DFT results

Within r²SCAN, Ag1 Ca5 O6 (C2/m, No. 12) is found to have a calculated VBM–CBM gap of 0.6 eV.

Within r²SCAN+rVV10, a pair of Pb_Sn and Sn_Pb antisite defects in suredaite (PbSnS3) (charge: 0) is found to have a site-exchange energy for two neighboring atoms of 1.67 eV.

Substitutional Li on the Ca site in Al2 Ca4 O11 Si2 (C2, No. 5) (site 2a at 0 0 0, in the growth that favours it most) was studied in r²SCAN with HSE06 band edges (remark: further charges may be stable), where its formation energy ΔE_f with the Fermi level at the center of the bandgap equals -0.21 eV.

Within r²SCAN, the (100) surface of SrCdGe (Pnma) (ending in Sr over Cd) is found to have a displacement of surface strontium atoms away from the middle of the slab of -0.17 Å.

Within r²SCAN+rVV10, Cl7 Te1 Zr3 (P3m1, No. 156) is found to have a Zr spin moment magnitude (with SOC) of 0.49 Bohr magnetons.

Substitutional Be on the B site in B2 Ba1 O7 Sb2 (R32, No. 155) was studied in r²SCAN with HSE06 band edges (remark: further charges may be stable), where its ZPL (e⁻ capture at q = 0) equals 2.81 eV, its relaxation energy for electron capture in charge state 0 equals 1.00 eV, its mean phonon energy E_ph for capture of an electron by the 0 charge state equals 81 meV, its lower limit on the Huang–Rhys factor for electron capture by a center of charge 0 equals 12.3, its classical barrier for electron capture by multiphonon emission at a center of charge 0 equals 0.82 eV and its luminescence peak if a centre of charge 0 captures an electron radiatively equals 1.81 eV.

Mg on Y's site in YSi3N5 (P212121) was studied in r²SCAN with HSE06 band edges (remark: further charges may be stable), where its ZPL (e⁻ capture at q = 0) equals 3.87 eV, its relaxation energy for electron capture in charge state 0 equals 0.83 eV, its mean phonon energy E_ph for capture of an electron by the 0 charge state equals 82 meV, its lower limit on the Huang–Rhys factor for electron capture by a center of charge 0 equals 10.0, its classical barrier for electron capture by multiphonon emission at a center of charge 0 equals 2.81 eV and its luminescence peak if a centre of charge 0 captures an electron radiatively equals 3.05 eV.

Cu vacancy in CaCuAs (P63/mmc) was studied in HSE06, where its (0/-) acceptor level above the valence band equals 0.00 eV and its (0/-) acceptor level below the conduction band equals 0.52 eV.

A vacant S site in Ag2 In2 S3 Se1 (C2, No. 5) (site 2b at 0 0.25 0.5, in the growth that favours it most) was studied in r²SCAN+rVV10 with HSE06 band edges (remark: further charges may be stable), where its formation energy ΔE_f with the Fermi level at the center of the bandgap equals 1.37 eV.

Within DD-RSH-CAM, substitutional N on the O site in barium indium tantalate (Ba2InTaO6) (Fm-3m, No. 225) (remark: further charges may be stable) is found to have a (3+/2+) triple donor level above the valence band of 1.38 eV, a (3+/2+) triple donor level below the conduction band of 5.78 eV, a (2+/+) double donor level above the valence band of 2.27 eV, a (2+/+) double donor level below the conduction band of 4.88 eV, a (+/0) donor level above the valence band of 2.42 eV and a (+/0) donor level below the conduction band of 4.73 eV.

Within HSE06, Al2 As4 Sr3(101) (C2/c, No. 15) (Al termination above As, from the bulk band edges) is found to have an electron affinity χ of 2.2 eV.

Te4 Ti3(20-1) (C2/m, No. 12) (Te termination above Te and Ti) was studied in r²SCAN+rVV10, where its γ_surf equals 0.4 J/m².

Within r²SCAN, L21 Rh2MnAl(111) (a half-occupied layer of Mn termination above Rh) is found to have a γ_surf of 2.5 J/m².

A vacant Si site in Be2 Ge1 P4 Si1 (I-4, No. 82) was studied in r²SCAN with HSE06 band edges, where its ZPL (e⁻ capture at q = +1) equals 1.05 eV, its relaxation energy for electron capture in charge state +1 equals 0.37 eV, its mean phonon energy E_ph for capture of an electron by the +1 charge state equals 31 meV, its lower limit on the Huang–Rhys factor for electron capture by a center of charge +1 equals 11.8, its classical barrier for electron capture by multiphonon emission at a center of charge +1 equals 0.32 eV and its luminescence peak if a centre of charge +1 captures an electron radiatively equals 0.68 eV.

Within r²SCAN, Sb_i diffusion in yttrium trifluoride (YF3) (Pnma, No. 62) (orthorhombic, 1- charge state) (remark: The r2SCAN search in 64 sites also met a path whose top is at only about 0.5 eV; The lowest form's or the saddle's largest moves, in the smaller cell and then in HSE06, add up to over 0.8 Å, so HSE06's value is less sure) is found to have a migration barrier in the (0 1 0) plane of 0.82 eV and an upper bound on the 3D migration barrier of 1.15 eV.

Within r²SCAN with HSE06 band edges, substitutional Co on the Mg site in magnesium scandium selenide spinel (in the growth that favours it most) is found to have a formation energy ΔE_f with the Fermi level at the center of the bandgap of 0.22 eV.